1. MoP<sub>2</sub> (Cmc2<sub>1</sub>), +3% shear strain between [100] and [010]: r²SCAN average DOS within approximately ±0.2 eV of the Fermi level 0.160 states/eV per atom, energy difference ΔE with respect to the unstrained lattice 5.233 meV per atom, shear stress 3.784 GPa
2. Ti<sub>2</sub>Ta<sub>2</sub>NbCo<sub>5</sub> (P4/mmm): GGA-PBE average DOS within approximately ±0.2 eV of the Fermi level 1.226 states/eV per atom
3. Pt<sub>3</sub>Zn<sub>3</sub>Ga<sub>2</sub> (Pmm2): GGA-PBEsol average DOS within approximately ±0.2 eV of the Fermi level 0.327 states/eV per atom
4. Mn<sub>6</sub>IrPd (P-6m2), +1.6% uniaxial strain along [0001]: GGA-PBEsol average DOS within approximately ±0.2 eV of the Fermi level 0.795 states/eV per atom
5. V<sub>3</sub>PdCu<sub>3</sub>Zn (P4mm): revPBE average DOS within approximately ±0.2 eV of the Fermi level 0.694 states/eV per atom
6. Pd2CoNi (P3m1), on the lattice of Fe2CoNi: BLYP average DOS within approximately ±0.2 eV of the Fermi level 1.005 states/eV per atom, mean Fermi speed 3.414 10⁵ m/s, electron spin polarization in an energy window around E<sub>F</sub> -62.29 %, largest local spin magnetic moment μ<sub>spin</sub> 1.677 μ_B
7. InGaNSb (R3m), -2.4% uniaxial strain along [0001]: GGA-PBEsol average DOS within approximately ±0.2 eV of the Fermi level 0.202 states/eV per atom, longitudinal stress in uniaxial tension (+) or compression (−) -2.691 GPa
8. GePbCSn (Pmm2), at 4.5 GPa: GGA-PBEsol average DOS within approximately ±0.2 eV of the Fermi level 0.246 states/eV per atom
9. SnNbS2Se2 (P3m1): rVV10 average DOS within approximately ±0.2 eV of the Fermi level 0.532 states/eV per atom
10. η-AuSn<sub>4</sub> (Ccce), on the lattice of CuSn4: WC average DOS within approximately ±0.2 eV of the Fermi level 0.438 states/eV per atom
11. TiS<sub>2</sub> (P-3m1), -3% biaxial strain in the (0001) plane: r2SCAN+rVV10 average DOS within approximately ±0.2 eV of the Fermi level 0.167 states/eV per atom, mean Fermi speed 4.011 10⁵ m/s
12. ordered Zr<sub>0.5</sub>Hf<sub>0.5</sub>C (R-3m), on the lattice of ZrTaC2: optB86b-vdW average DOS within approximately ±0.2 eV of the Fermi level 0.144 states/eV per atom
13. TiCrC<sub>2</sub> (R-3m), +1.5% biaxial strain in the (11-20) plane: GGA-PBE average DOS within approximately ±0.2 eV of the Fermi level 0.476 states/eV per atom, mean Fermi speed 2.862 10⁵ m/s
14. TiNiSi2 (P4/mmm): WC average DOS within approximately ±0.2 eV of the Fermi level 0.475 states/eV per atom, mean Fermi speed 4.324 10⁵ m/s
15. Ti<sub>2</sub>CGe (P6<sub>3</sub>/mmc), on the lattice of Ti2CSn: GGA-PBE average DOS within approximately ±0.2 eV of the Fermi level 0.509 states/eV per atom
16. Au<sub>3</sub>Ag<sub>3</sub>Sn<sub>2</sub> (Pmm2), -0.8% uniaxial strain along [010]: DFT-LDA (remark: doubtful) average DOS within approximately ±0.2 eV of the Fermi level 0.306 states/eV per atom